DFT results

According to DFT (LDA), Co1 H3 Pb1 (space group Cmcm) (biaxially strained by -1.2% in the (010) plane) has a density of states N(E) averaged over approximately E_F ± 0.2 eV of 0.371 states/eV per atom, a strain energy of 1.975 meV per atom and a mean biaxial stress (tension positive) of -2.454 GPa. According to r²SCAN+rVV10, ordered Ga0.5Al0.5N (space group R-3m) (under 12 GPa pressure) (remark: doubtful) has a hole effective mass (harmonic mean over directions) of 0.850 m0. At the DFT-PBE level, Cd1 Pb3 Se3 Te1 (space group Cm) shows a lowest q = 0 optical phonon frequency ν_opt (minus sign if imaginary) of 19.80 cm^-1. According to DFT (LDA), Au1 B2 C2 In1 (space group P-3m1) (remark: doubtful: it includes the strain energy of another functional's geometry) has a formation energy from the elements of 0.54 eV/atom. According to DFT-PBE, Ca1 F2 I2 Mn1 (space group R-3m) has a magnetic moment of 0.83 Bohr magnetons per atom. According to DFT-PBE, Al1 Ga1 O3 (space group Cm) has an average electron effective mass of 0.31 m0. At the HSE06@PBE level, C2 Hf1 O8 Zr1 (space group I-4m2) shows a calculated lowest direct bandgap of 6.928 eV. According to DFT-PBE, Al2 Ti1 W1 (space group Pmmm) has a density of states N(E) averaged over approximately E_F ± 0.2 eV of 0.522 states/eV per atom and a ⟨v_F⟩ of 4.182 10⁵ m/s. According to MACE-MPA-0 (machine-learned potential), Ge2 Si1 (space group I-4m2) (biaxially strained by +1% in the (001) plane) (remark: without LO-TO splitting) has a highest optical phonon frequency at Γ of 329 cm^-1. At the rSCAN level, Hf1 Se4 Sn1 (space group Cmmm) shows a density of states N(E) averaged over approximately E_F ± 0.2 eV of 0.130 states/eV per atom. According to RPBE, antiperovskite Co3InN (+1% axial strain in the [111] direction) has a calculated E_gap of 0.00 eV. According to DFT-PBEsol, YLuO3 (space group P21/m) has an average electron effective mass of 0.88 m0.